Computed values

When a complex of a Mn interstitial and an Au substitutional (Mnᵢ–Au_Si) in diamond cubic Si in Fd-3m, #227 (charge -1, spin 5/2, about C3v symmetry, nucleus: Si with 3 Si at 2.32 Å and 1 Au at 2.33 Å, 4.84 Å from the atom with the most spin) is calculated with hybrid DFT (HSE06) (remark: sensitive to the k-mesh; the isotropic part lacks core polarization), the ²⁹Si Fermi contact term is 4.16 MHz and the anisotropic ²⁹Si hyperfine constant b (A∥ = a + 2b) is 0.13 MHz.